{"formula": "(101)-oriented α-cristobalite SiO₂ with 4.9 single surface silanol groups per square nanometer", "case": "etch step (*CH2)SiF3 + HCl(g) → *CH3 + SiClF3(g) (HCl breaking the last Si-C back bond), 1.63 nm² slab model", "xc": "HSE06-D3(BJ)//r2SCAN+rVV10 with a CCSD(T) cluster correction", "remark": "r2SCAN+rVV10 missed its lab check on barriers", "activation energy from the adsorbed state [eV]": 2.44, "ΔE‡ measured from the separated reactants [eV]": 1.99, "E_a,rev (from adsorbed products) [eV]": 2.69}
{"formula": "Si(100)-2×1 saturated with coadsorbed OH and H (one pair per dimer, all OH on one side of the row)", "case": "reaction O-H* + O-GaMe2* → (O)2GaMe* + CH4 (later ligand exchange; following O-H* + GaMe3 → O-GaMe2* + CH4; the grafted Ga is bonded to one O and one OH of the surface), lateral cell size 1.18 nm²", "xc": "rev-vdW-DF2//r2SCAN+rVV10", "remark": "r2SCAN+rVV10 missed its lab check on barriers", "activation energy E_a [eV]": 1.05, "activation barrier for the reverse reaction, starting from the adsorbed products [eV]": 1.38}
{"formula": "Cl-terminated Ge(111)", "case": "reaction GeCl2(g) + Cl* → GeCl3* (insertion in a surface bond) at a surface Ge atom, lateral cell area of 1.25 nm²", "xc": "HSE06-D3(BJ)//r2SCAN+rVV10 with a ωB97M-V cluster correction", "remark": "not checked against measurements", "activation energy from the adsorbed state [eV]": 1.21, "apparent barrier referenced to separated reactants [eV]": 0.83, "activation energy of the reverse reaction [eV]": 0.97, "E_a,overall (largest energy increase from any state to a later one) [eV]": 1.21}
{"formula": "(101̄0) face of beta-Si₃N₄ carrying 4.5 NH₂ and 4.5 NH groups per square nanometer", "case": "etch step (*N)3SiF + HCl(g) → (*N)2SiClF + *NH (HCl breaking the Si-N back bond), 1.32 nm² slab model", "xc": "r2SCAN+rVV10", "remark": "this method missed its lab check on barriers; a higher saddle may lie on the way; a proton is already shared or passed in the adsorbed state", "activation energy from the adsorbed state [eV]": 2.18}
{"formula": "W(110) with 0.9 Cl per nm² on its terrace", "case": "etch step *WCl2 + *Cl → WCl3(g) (the W is an adatom, and takes Cl from the terrace), 1.13 nm² cell", "xc": "rev-vdW-DF2//r2SCAN+rVV10", "remark": "not checked against measurements; a higher saddle may lie on the way", "barrier height [eV]": 1.32}
{"formula": "hydroxylated cubic bixbyite In₂O₃(111) with 3.4 bridging OH groups per nm²", "case": "reaction O-H* + O-In(NMe2)2* → (O)2In(NMe2)* + HNMe2 (later ligand exchange; following O-H* + In(NMe2)3 → O-In(NMe2)2* + HNMe2; the grafted In is bonded to two O of the surface), lateral cell area of 1.78 nm²", "xc": "rev-vdW-DF2//r2SCAN+rVV10", "remark": "r2SCAN+rVV10 missed its lab check on barriers", "forward activation energy [eV]": 0.03, "E_a,rev (from adsorbed products) [eV]": 0.08}
{"formula": "amorphous Si₂N₂O with NH₂, OH and NH surface densities of 1.7, 3.4 and 3.4 nm⁻², respectively", "case": "etch step (*NH)2(*O)SiF + HF(g) + NH3(g) → (*NH)(*O)SiF2 + *NH2 + NH3(g) (HF breaking the Si-N back bond, with NH3 as the proton's relay), cleaving the 1.71 Å bond of the Si initially bound to F, O, N and N at 1.59, 1.64, 1.69 and 1.71 Å, respectively, 1.18 nm² slab cell", "xc": "RPBE//r2SCAN+rVV10", "remark": "r2SCAN+rVV10 missed its lab check on barriers; a higher saddle may lie on the way; a proton is already shared or passed in the adsorbed state; its edge-sharing tetrahedra may be unusually reactive; one patch of a glass that a learned potential made; one site of one small amorphous model; the surface is metastable, as it has a lower form", "activation energy from the adsorbed state [eV]": 0.79}
{"formula": "otherwise unpassivated GaN(101̄0) surface", "case": "reaction N2H4(g) + CH3* → N2H3* + CH4(g) (exchange with a surface group; the molecule's H atom bonds to the surface group's C atom, and the rest of the molecule stays on the surface) at a surface Ga atom, neighbouring N capped by H, 1.32 nm² simulation cell", "xc": "HSE06-D3(BJ)//r2SCAN+rVV10", "remark": "not checked against measurements", "activation energy from the adsorbed state [eV]": 2.05, "apparent barrier referenced to separated reactants [eV]": -0.06, "E_a,rev (from adsorbed products) [eV]": 0.80}
{"formula": "otherwise unpassivated GaAs(110) surface", "case": "reaction PHC(CH3)3* → PH* + H* + CH2C(CH3)2(g) (β-hydride elimination; the group's β H atom goes to a surface As atom that is three or more bonds from its site) at two bonded surface atoms (Ga-PHC(CH3)3 and As-H), lateral cell area of 1.35 nm²", "xc": "r2SCAN+rVV10", "remark": "not checked against measurements; a higher saddle may lie on the way", "forward activation energy [eV]": 2.54, "ΔE‡_rev (referenced to an intermediate) [eV]": 1.28}